DFT results

Q: What does r2SCAN give for a Zn atom (bonded to 4 O and 1 H; to 4 O without the defect; 1.78 Å from the defect) at an O vacancy holding one H (charge -1; as H on metal; the missing O was bonded to 3 Ga and 1 Zn; nearest metals Ga at 1.5 Å, Ga at 1.8 Å, Zn at 2.2 Å, Ga at 2.4 Å and Zn at 3.4 Å) in amorphous In-Ga-Zn-O (In:Ga:Zn = 1:4:1) (remark: such values missed their lab check; a learned potential made the glass; it may ionize in a larger cell; metals trap two of the electrons, and in HSE06 such forms are almost never as stable as charge +1)?
A: The ⁶⁷Zn NQCC (C_Q) is -26.3 MHz and the asymmetry ηQ of the quadrupole coupling tensor is 0.73.

Task: estimate the HSE06 result for a N atom occupying an O lattice site adjacent to an Y atom occupying a Hf lattice site in monoclinic HfO2 in P21/c, no. 14 (charge -1, spin 1/2, on the O site with 4 Hf at a mean 2.20 Å, about C1 symmetry, nucleus: Hf with 6 O at 2.04 to 2.30 Å and 1 N at 2.15 Å, 2.15 Å from the atom with the most spin) (remark: this charge is never the stable one).
Answer: net spin within the atom's Voronoi cell -0.004 electrons and d-orbital spin population in the atom's PAW sphere -0.005 electrons

Task: estimate the HSE06 result for a S atom occupying an O lattice site adjacent to a vacant Ga site in monoclinic Ga2O3 (with the Ga site 4-coordinated by O (⟨d⟩ = 1.84 Å) and the O site 3-coordinated by Ga (⟨d⟩ = 1.87 Å), net spin moment 0 μ_B at q = +3, 1 μ_B at q = +2) (remark: it has rearranged away from the named sites; the same atoms are lower as another defect; one charge is never the lowest (negative U); such values missed their lab check).
Answer: reorganization energy in charge state +3, from the optimized geometry of charge state +2 1.63 eV

Q: What does r²SCAN+rVV10 on rescaled r²SCAN geometries give for C_i migration in Pd2Si in P-62m, no. 189 (remark: not checked against measurements; one hop wasn't confirmed by a DFT saddle, so a barrier may be higher)?
A: The classical migration barrier in the [001] direction (no zero-point correction) is 1.39 eV and the migration energy Em along [001] including r2SCAN ZPE is 1.40 eV.

Task: estimate the r²SCAN+rVV10 result for the reaction Al-O-H* + SiMe3(NMe2) → Al-O-SiMe3* + HNMe2 (next cycle's ligand exchange; following O-H* + AlMe3 → O-AlMe2* + CH4 and then O-AlMe2* + H2O → O-AlMe(OH)* + CH4 and then O-AlMe(OH)* + H2O → O-Al(OH)2* + CH4; the grafted Al is bonded to one O and one OH of the surface) on α-cristobalite SiO2(101) slab with 4.9 single Si–OH groups per square nanometer of surface (calculated in a cell of 1.63 square nanometers) (remark: the starting surface has a lower form).
Answer: E_HOMO (slab, vs. vacuum, before reaction) -7.56 eV, vacuum-aligned lowest empty level of the slab before the surface reaction -1.39 eV, position of the slab's highest filled level on the vacuum scale following the reaction and release of any volatile product -7.02 eV and post-reaction slab LUMO (vs. vacuum, any volatile product removed) -1.63 eV

Q: What does r2SCAN give for an O atom (neighbours Ga at 1.92 Å (which has 4 O), Ga at 1.99 Å (5 O), In at 2.29 Å (5 O), In at 2.49 Å (5 O); 2.53 Å from the defect) at an O vacancy (charge +2; the missing O was bonded to 2 In and 2 Ga; nearest metals Ga at 2.1 Å, In at 2.3 Å, Ga at 2.4 Å, In at 2.7 Å and Ga at 3.3 Å) in amorphous In-Ga-Zn-O (In:Ga:Zn = 2:3:1) (remark: not checked against measurements; a learned potential made the glass; without the cell's charged background, about 0.2 eV higher per unit of positive charge; with the core hole its sign may differ)?
A: The initial-state O 1s core-level shift (CLS) from the mean O binding energy in the defect-free film is 1.02 eV and the initial-state contribution to the O 1s binding energy shift, referenced to the same atom with no defect present is 0.72 eV.

Task: estimate the ωB97M-V/SMD//B3LYP-D4 result for the third intermediate along the hydrolysis pathway of SiO2 in water, modeled as Si-O bond cleavage in the Si(OH)F2-OSiH3 cluster (1 further explicit water, in pure water, associative path; at this point: adduct).
Answer: Wiberg bond order between the central Si and the leaving O 0.38, IAO charge on the central Si atom 1.98 e and net atomic charge of the leaving O from IAO population analysis -0.84 e

Task: estimate the r²SCAN+rVV10 result for the band of the antisymmetric C-H stretch of CH3 bonded to C (4 modes per cell) at the reacting site after the step Si-H* + Hf(MeCp)2Me(OMe) → Si-Hf(MeCp)2(OMe)* + CH4 on H/Si(100)-(2×1) at 1 ML coverage (one H on each dimerized Si) (cell covering 1.2 square nanometres) (remark: not checked against measurements; the product may have lower forms).
Answer: IR intensity per cell with the field normal to the surface 6.8 km/mol